{"compound": "Sr-Au-Ni compound Sr₂AuNi₂", "space_group": "Immm", "method": "DFT-LDA", "remark": "doubtful: it includes the strain energy of another functional's geometry", "enthalpy of formation [eV/atom]": -0.21}
{"compound": "TaNi4Al5", "space_group": "P4/mmm", "method": "DFT (PBEsol)", "enthalpy of formation [eV/atom]": -0.59}
{"compound": "Rh2CuAl", "space_group": "Fm-3m", "method": "hybrid DFT (HSE06)", "enthalpy of formation [eV/atom]": -0.68}
{"compound": "Ti₃Ta₂NbMn₃Ru₃", "space_group": "Cmm2", "method": "DFT (PBEsol)", "enthalpy of formation [eV/atom]": -0.46}
{"compound": "In₂Ga₂P₃Sb", "space_group": "Cmm2", "method": "PET-OMat-S (machine-learned potential)", "enthalpy of formation [eV/atom]": -0.21}
{"compound": "Zn-Au-Sn compound ZnAu₂Sn", "space_group": "Pm", "method": "hybrid DFT (HSE06)", "remark": "doubtful: it includes the strain energy of another functional's geometry", "enthalpy of formation [eV/atom]": -0.10}
{"compound": "aluminum silicide Al₄Si", "space_group": "I4/m", "method": "DFT (PBEsol)", "enthalpy of formation [eV/atom]": 0.05}
{"compound": "europium palladium platinum germanide Eu₂PdPtGe₆", "space_group": "Amm2", "method": "PET-OMat-S (machine-learned potential)", "enthalpy of formation [eV/atom]": -0.63}
{"compound": "ordered In₀.₂Ga₀.₈Bi", "space_group": "I4̄m2", "method": "r2SCAN+SOC", "enthalpy of formation [eV/atom]": -0.01}
{"compound": "lithium thorium lead selenide Li₂ThPbSe₄", "space_group": "P2/m", "method": "DFT (PBEsol)", "enthalpy of formation [eV/atom]": -1.23}
{"compound": "yttrium palladium zinc oxide Y₂PdZnO₆", "space_group": "R3̄", "method": "WC", "enthalpy of formation [eV/atom]": -2.22}
{"compound": "La₂NbAsO₈", "space_group": "I4̄m2", "method": "DFT (r2SCAN)", "enthalpy of formation [eV/atom]": -2.97}
{"compound": "Zr8Si3Ge", "space_group": "P422", "method": "TM", "enthalpy of formation [eV/atom]": -0.90}
{"compound": "Zr-Rh-Pd-Cu compound ZrRhPdCu", "space_group": "Pmmm", "method": "DFT (r2SCAN)", "enthalpy of formation [eV/atom]": -0.66}
{"compound": "NbPt2S3Se3", "space_group": "P3m1", "method": "r2SCAN+rVV10", "enthalpy of formation [eV/atom]": -0.63}
{"compound": "In₂Ga₃AsBi₄", "space_group": "R3m", "method": "MACE-MPA-0 (machine-learned potential)", "enthalpy of formation [eV/atom]": 0.01}